With r²SCAN, we obtain for eta-Nb₃Fe₃N a mean phonon frequency (Nb) of 180 cm-1, a mean phonon frequency (Fe) of 221 cm-1 and a mean phonon frequency (N) of 531 cm-1. With r²SCAN, we obtain for Suzuki-type Li₆MgBr₈ a mean phonon frequency (Li) of 206 cm-1, a mean phonon frequency (Mg) of 222 cm-1 and a mean phonon frequency (Br) of 95 cm-1. Calculations on CsTi2Cl7 [P21/m] with r2SCAN+U+rVV10 yield a mean phonon frequency (Cs) of 52 cm-1, a mean phonon frequency (Ti) of 233 cm-1 and a mean phonon frequency (Cl) of 176 cm-1. With r²SCAN, we obtain for AuGaS2 [Cc] a mean phonon frequency (Au) of 74 cm-1, a mean phonon frequency (Ga) of 173 cm-1 and a mean phonon frequency (S) of 274 cm-1. With r2SCAN+rVV10, we obtain for silver gallium telluride [R3m, #160] a mean phonon frequency of 110 cm-1, a Debye temperature of the mean phonon frequency of 210 K, a widest phonon gap of 49 cm-1, a zero point energy of 20.4 meV/atom and an isochoric specific heat at 298 K of 0.224 J/(g K). As measured, AgGaTe2 (chalcopyrite, I-42d) has a Debye temperature of 212 K. Calculations on CaLaCoNbO6 [Pc] with r2SCAN+U yield a mean phonon frequency (Ca) of 196 cm-1, a mean phonon frequency (La) of 127 cm-1, a mean phonon frequency (Co) of 206 cm-1, a mean phonon frequency (Nb) of 255 cm-1 and a mean phonon frequency (O) of 397 cm-1. Calculations on Dy2O2(SO4) [C2/c] with r²SCAN yield a mean phonon frequency (Dy) of 137 cm-1, a mean phonon frequency (S) of 700 cm-1 and a mean phonon frequency (O) of 495 cm-1. With r²SCAN, we obtain for TiFeIrAl intermetallic [F4̄3m, #216] a mean phonon frequency (Ti) of 285 cm-1, a mean phonon frequency (Fe) of 237 cm-1, a mean phonon frequency (Ir) of 150 cm-1 and a mean phonon frequency (Al) of 332 cm-1. Calculations on CsZnBP₂O₈ [P1̄, #2] with r²SCAN yield a mean phonon frequency (Cs) of 52 cm-1, a mean phonon frequency (Zn) of 190 cm-1, a mean phonon frequency (B) of 836 cm-1, a mean phonon frequency (P) of 651 cm-1 and a mean phonon frequency (O) of 543 cm-1. With r2SCAN+rVV10, we obtain for SbTe [P3̄m1, #164] a mean phonon frequency (Sb) of 92 cm-1 and a mean phonon frequency (Te) of 89 cm-1. With r²SCAN, we obtain for CaAlGeF [P4/nmm, #129] a mean phonon frequency (Ca) of 172 cm-1, a mean phonon frequency (Al) of 272 cm-1, a mean phonon frequency (Ge) of 154 cm-1 and a mean phonon frequency (F) of 252 cm-1. With r²SCAN, we obtain for SrBOF₃ [P2₁/c, #14] a mean phonon frequency (Sr) of 125 cm-1, a mean phonon frequency (B) of 888 cm-1, a mean phonon frequency (O) of 605 cm-1 and a mean phonon frequency (F) of 319 cm-1. With r2SCAN+rVV10, we obtain for the iron palladium oxide FePd₂O₆ [P3̄1m, #162] a mean phonon frequency of 394 cm-1, a Debye temperature of the mean phonon frequency of 755 K, a widest phonon gap of 21 cm-1, a zero point energy of 73.2 meV/atom and an isochoric specific heat at 298 K of 0.449 J/(g K). With r²SCAN, we obtain for germanium dioxide [Ama2, #40] a mean phonon frequency (Ge) of 301 cm-1 and a mean phonon frequency (O) of 490 cm-1. With r²SCAN, we obtain for magnesium boron nitride [P4/mmm, #123] a mean phonon frequency (Mg) of 304 cm-1, a mean phonon frequency (B) of 774 cm-1 and a mean phonon frequency (N) of 525 cm-1. Calculations on the rubidium gadolinium selenide RbGdSe₂ [R3̄m, #166] with r2SCAN+rVV10 yield a mean phonon frequency (Rb) of 82 cm-1, a mean phonon frequency (Gd) of 103 cm-1 and a mean phonon frequency (Se) of 129 cm-1. Calculations on the lanthanum platinum germanide LaPtGe₂ [Cmcm, #63] with r²SCAN yield a mean phonon frequency (La) of 101 cm-1, a mean phonon frequency (Pt) of 108 cm-1 and a mean phonon frequency (Ge) of 161 cm-1. With r2SCAN+rVV10, we obtain for CaMg₂Bi₂ intermetallic [P3̄m1, #164] a mean phonon frequency (Ca) of 138 cm-1, a mean phonon frequency (Mg) of 207 cm-1 and a mean phonon frequency (Bi) of 75 cm-1. Calculations on the rubidium gallium chromium oxide RbGaCr₂O₈ [C2/m, #12] with r²SCAN yield a mean phonon frequency (Rb) of 73 cm-1, a mean phonon frequency (Ga) of 217 cm-1, a mean phonon frequency (Cr) of 456 cm-1 and a mean phonon frequency (O) of 449 cm-1. With r²SCAN, we obtain for B20 CoSi [P213] a mean phonon frequency (Co) of 240 cm-1 and a mean phonon frequency (Si) of 343 cm-1. Calculations on silicon monotelluride [Cmc2₁, #36] with r2SCAN+rVV10 yield a mean phonon frequency (Si) of 318 cm-1 and a mean phonon frequency (Te) of 98 cm-1. With r2SCAN+rVV10, we obtain for vanadyl phosphate [P4/n, #85] a mean phonon frequency (V) of 367 cm-1, a mean phonon frequency (P) of 618 cm-1 and a mean phonon frequency (O) of 513 cm-1. Calculations on the lithium zinc oxide Li₆ZnO₄ [P4₂/nmc, #137] with r²SCAN yield a mean phonon frequency (Li) of 456 cm-1, a mean phonon frequency (Zn) of 188 cm-1 and a mean phonon frequency (O) of 397 cm-1. Calculations on LiBaBO3 [P21/c] with r²SCAN yield a mean phonon frequency (Li) of 411 cm-1, a mean phonon frequency (Ba) of 104 cm-1, a mean phonon frequency (B) of 895 cm-1 and a mean phonon frequency (O) of 441 cm-1.